DFT results

crystal  case  theory  remark  result
amorphous indium gallium zinc oxide with an atomic ratio of In:Ga:Zn = 2:2:1  O atom (bonded to 2 In and 1 Ga; 3.55 Å from the defect) at interstitial H (charge -1; as a hydroxyl; nearest metals In at 2.6 Å, In at 2.8 Å, In at 2.9 Å, Ga at 3.0 Å and In at 3.1 Å)  HSE06 on r²SCAN geometries  such values missed their lab check; a learned potential made the glass; the structure isn't a minimum in HSE06; metals trap two of the electrons, and in HSE06 such forms are almost never as stable as charge +1; includes a lasting rearrangement of the glass  nuclear quadrupole coupling constant C_Q of ¹⁷O 6.42 MHz
InGaZnO4 quenched into the amorphous state at 3 K ps⁻¹  O atom (bonded to 1 In, 1 Ga and 2 Zn at 1.89 to 2.08 Å), defect-free, quenched sample 5  DFT (r2SCAN)  such values missed their lab check; a learned potential made the glass  nuclear quadrupole coupling constant C_Q of ¹⁷O 3.49 MHz; quadrupolar asymmetry 0.42
amorphous indium gallium zinc oxide with an atomic ratio of In:Ga:Zn = 1:1:4  O atom (bonded to 1 Ga and 2 Zn at 1.82 to 1.94 Å), defect-free, quenched sample 4  r²SCAN with semicore states  such values missed their lab check; a learned potential made the glass  nuclear quadrupole coupling constant C_Q of ¹⁷O 5.48 MHz
amorphous indium gallium zinc oxide with an atomic ratio of In:Ga:Zn = 2:1:2  O atom (bonded to 1 Ga and 3 Zn; 3.46 Å from the defect) at an O vacancy holding two H (charge +2; as one H on metal and a hydroxyl; the missing O was bonded to 3 In and 1 Ga; nearest metals Ga at 1.8 Å, In at 2.3 Å, In at 2.5 Å, In at 2.5 Å and Ga at 3.6 Å)  HSE06 on r²SCAN geometries  such values missed their lab check; a learned potential made the glass  nuclear quadrupole coupling constant C_Q of ¹⁷O -1.90 MHz
amorphous indium gallium zinc oxide with an atomic ratio of In:Ga:Zn = 4:2:3  O atom (bonded to 3 In and 1 Zn at 2.04 to 2.34 Å), defect-free, quenched sample 4  LAK on r²SCAN geometries  such values missed their lab check; a learned potential made the glass  nuclear quadrupole coupling constant C_Q of ¹⁷O -0.72 MHz
amorphous indium gallium zinc oxide with an atomic ratio of In:Ga:Zn = 10:1:1  O atom (bonded to 3 In; to 3 In and 1 Zn without the defect; 3.49 Å from the defect) at interstitial H (charge -1; as H on metal; nearest metals In at 1.8 Å, In at 1.8 Å, In at 3.2 Å, In at 3.3 Å and In at 3.5 Å)  HSE06 on r²SCAN geometries  such values missed their lab check; a learned potential made the glass; usually not the lowest form at this charge; includes a lasting rearrangement of the glass  nuclear quadrupole coupling constant C_Q of ¹⁷O 2.79 MHz
amorphous In-Zn-O with In:Zn = 2:1  O atom (bonded to 3 In and 1 Zn; 3.28 Å from the defect) at interstitial H (charge +1; as a hydroxyl; nearest metals Zn at 2.4 Å, In at 2.7 Å, In at 2.7 Å, Zn at 2.8 Å and In at 2.9 Å)  DFT (r2SCAN)  such values missed their lab check; a learned potential made the glass; includes a lasting rearrangement of the glass  nuclear quadrupole coupling constant C_Q of ¹⁷O 2.60 MHz; quadrupolar asymmetry 0.84
amorphous indium gallium zinc oxide with an atomic ratio of In:Ga:Zn = 2:1:1  O atom (bonded to 4 In; 2.92 Å from the defect) at an O vacancy (charge +2; the missing O was bonded to 1 In, 1 Ga and 2 Zn; nearest metals Zn at 1.9 Å, In at 2.4 Å, Zn at 2.8 Å, Ga at 2.8 Å and Ga at 3.6 Å)  LAK on r²SCAN geometries  such values missed their lab check; a learned potential made the glass; includes a lasting rearrangement of the glass  nuclear quadrupole coupling constant C_Q of ¹⁷O -2.91 MHz
amorphous indium gallium zinc oxide with an atomic ratio of In:Ga:Zn = 3:1:2  O atom (bonded to 2 In and 1 Zn; 3.60 Å from the defect) at an O vacancy (charge 0; the missing O was bonded to 1 In, 1 Ga and 2 Zn; nearest metals Ga at 1.8 Å, Zn at 1.9 Å, Zn at 2.4 Å, In at 2.5 Å and In at 3.4 Å)  DFT (r2SCAN)  such values missed their lab check; a learned potential made the glass  nuclear quadrupole coupling constant C_Q of ¹⁷O 5.48 MHz; quadrupolar asymmetry 0.43
amorphous In-Zn oxide (In:Zn = 1:1)  O atom (bonded to 1 In and 3 Zn at 1.98 to 2.11 Å), defect-free, quenched sample 3  LAK on r²SCAN geometries  such values missed their lab check; a learned potential made the glass; the sign means little, as η is near 1  nuclear quadrupole coupling constant C_Q of ¹⁷O -2.27 MHz
amorphous In-Zn-O with In:Zn = 1:2  O atom (bonded to 2 In and 2 Zn; 3.26 Å from the defect) at interstitial H (charge +1; as a hydroxyl; nearest metals Zn at 2.3 Å, In at 2.6 Å, In at 2.8 Å, In at 2.9 Å and Zn at 3.2 Å)  HSE06 on r²SCAN geometries  such values missed their lab check; a learned potential made the glass; the sign means little, as η is near 1  nuclear quadrupole coupling constant C_Q of ¹⁷O -1.97 MHz
amorphous indium gallium zinc oxide with an atomic ratio of In:Ga:Zn = 3:1:1  O atom (bonded to 1 In, 1 Ga and 1 Zn; 2.96 Å from the defect) at interstitial H (charge -1; as a hydroxyl; nearest metals Zn at 2.5 Å, Ga at 2.5 Å, Zn at 2.5 Å, In at 2.6 Å and In at 2.8 Å)  DFT (r2SCAN)  such values missed their lab check; a learned potential made the glass; it may ionize in a larger cell; metals trap two of the electrons, and in HSE06 such forms are almost never as stable as charge +1; includes a lasting rearrangement of the glass  nuclear quadrupole coupling constant C_Q of ¹⁷O 4.64 MHz; quadrupolar asymmetry 0.25
amorphous In-Ga-Zn oxide (In:Ga:Zn = 1:2:1)  O atom (neighbours Ga at 1.96 Å (which has 5 O), In at 2.07 Å (5 O), In at 2.12 Å (6 O); 3.97 Å from the defect) at an O vacancy (charge 0; the missing O was bonded to 2 Ga and 1 Zn; nearest metals Zn at 1.6 Å, Ga at 1.6 Å, Ga at 1.6 Å, Ga at 3.1 Å and Ga at 3.3 Å)  LAK on r²SCAN geometries  such values missed their lab check; a learned potential made the glass  nuclear quadrupole coupling constant C_Q of ¹⁷O 5.01 MHz; quadrupolar asymmetry 0.77
amorphous indium gallium zinc oxide with an atomic ratio of In:Ga:Zn = 1:1:2  O atom (bonded to 1 In and 2 Ga; 3.35 Å from the defect) at an O vacancy (charge +2; the missing O was bonded to 1 In, 1 Ga and 2 Zn; nearest metals Zn at 2.4 Å, Zn at 2.4 Å, Ga at 2.6 Å, Zn at 3.3 Å and Ga at 3.4 Å)  LAK on r²SCAN geometries  such values missed their lab check; a learned potential made the glass; includes a lasting rearrangement of the glass  nuclear quadrupole coupling constant C_Q of ¹⁷O 4.45 MHz
amorphous In2O3  O atom (bonded to 4 In; 2.81 Å from the defect) at interstitial H (charge +1; as a hydroxyl; nearest metals In at 2.4 Å, In at 2.4 Å, In at 2.8 Å, In at 2.9 Å and In at 3.3 Å)  HSE06 on r²SCAN geometries  such values missed their lab check; a learned potential made the glass  nuclear quadrupole coupling constant C_Q of ¹⁷O 2.50 MHz
amorphous indium gallium zinc oxide with an atomic ratio of In:Ga:Zn = 4:1:1  O atom (bonded to 3 In; 3.96 Å from the defect) at an O vacancy holding one H (charge -1; as H on metal; the missing O was bonded to 2 In and 2 Ga; nearest metals Ga at 1.8 Å, Ga at 2.2 Å, In at 2.3 Å, In at 2.3 Å and Ga at 3.4 Å)  DFT (r2SCAN)  such values missed their lab check; a learned potential made the glass; the structure isn't a minimum in HSE06; it may ionize in a larger cell; metals trap two of the electrons, and in HSE06 such forms are almost never as stable as charge +1  nuclear quadrupole coupling constant C_Q of ¹⁷O 5.56 MHz; quadrupolar asymmetry 0.20